[DFT (r2SCAN)] LaCoAl4 (space group Pmma, #51): ΔHf = -0.50 eV atom⁻¹
[DFT (r2SCAN)] BaCuS3 (space group P21, #4): shear modulus μ = 15 GPa, modulus of elasticity = 40 GPa
[DFT (r2SCAN)] tetragonal BiOBr (space group P4/nmm): magnetization M = 0.00 μ_B/atom
[HSE06, as a correction to r2SCAN+rVV10] Cu2MgSiTe4 (space group I-42m, #121), (001) surface: IP_HSE06 = 5.05 eV, HSE06 electron affinity of the most stable surface = 3.50 eV
[optB86b-vdW] TiGeO3 (space group R-3): magnetization M = 0.00 μ_B/atom
[DFT (r2SCAN)] Heusler LiAg2Sn: ΔHf = -0.19 eV atom⁻¹
[r2SCAN, against HSE06's band edges] wurtzite GaN (space group P63mc), Fe on Ga's site: EC − ED = 2.62 eV, energy of the defect's acceptor level (E_VBM = 0) = 3.07 eV, trap depth of the deepest defect level, relative to the nearest band edge = 0.58 eV
[G0W0 from r2SCAN] Sr(C3HO4N4)2·4H2O (space group C2/c, #15): computed Eg (G0W0) = 4.40 eV
[DFT (r2SCAN)] stannite Ag2CdGeSe4 (space group I-42m, #121): density = 5.62 g cm⁻³, energy relative to competing phases = 10 meV per atom, atomisation energy per atom = 2.97 eV atom⁻¹
[a search for surface states (r2SCAN)] Sr2CaWO6 (space group P21/c, #14) (remark: may differ on a face or cut of like energy): computed in-gap extent of unoccupied surface states below the bulk CBM = 0.00 eV, computed extent of occupied surface states into the band gap = 0.64 eV, computed energy range of the band gap covered by surface states = 0.64 eV
[DFT (r2SCAN)] Nb3C2 (space group R-3m, #166): shear modulus μ = 143 GPa, modulus of elasticity = 360 GPa
[DFT (r2SCAN)] Al2BiP (space group P-4m2, #115): density = 4.74 g cm⁻³, energy relative to competing phases = 116 meV per atom, atomisation energy per atom = 3.47 eV atom⁻¹
[DFT (r2SCAN)] Cu2ZnGeSe2S2 (space group Pmn21, #31): volume per atom = 20.1 Å³/atom
[DFT (r2SCAN)] ordered CuGa0.875Al0.125O2 (space group C2/m, #12), (130) surface: surface energy = 1.02 J m⁻²
[DFT (r2SCAN)] Zr4BN3 (space group Pm-3m), species: O2: energy release (−ΔE) on reactive uptake of O2 = 10.94 eV per molecule, first-step O2 uptake by mass = 1.9 %
[r2SCAN+rVV10] Y2MgTe4 (space group Fd-3m): magnetization M = 0.00 μ_B/atom
[r2SCAN+U, scaled to measurement] double perovskite Ba2MgTeO6: r²SCAN+U emission energy Eem of Mn²⁺ = 2.22 eV
[DFT (r2SCAN)] Ta2ZnGa5 (space group P-4m2, #115): bulk modulus = 144 GPa
[HSE06 with spin-orbit coupling] Ag3NbTe4 (space group P-43m): minimum direct gap minus fundamental gap from HSE06 with spin-orbit coupling = 0.48 eV, SOC-induced band gap narrowing (HSE06) = 0.12 eV
[DFT (r2SCAN)] ZrMoAl6 (space group P4/mmm, #123), (101) surface: surface energy = 1.62 J m⁻²
[DD-r2SCANH with spin-orbit coupling] Sr23Hf4SnO32 (space group Cmmm, #65): computed band gap = 4.54 eV
[DFT (r2SCAN)] Al31Ge16AsTe16 (space group P2, #3): magnetization M = 0.00 μ_B/atom
[DFT (r2SCAN)] Cu2AlBO4 (space group I-4, #82), (100) surface: surface energy = 0.94 J m⁻²
[DFT (r2SCAN)] Ti3GaAl2 (space group P-3m1, #164), (10-10) surface: surface energy = 1.47 J m⁻²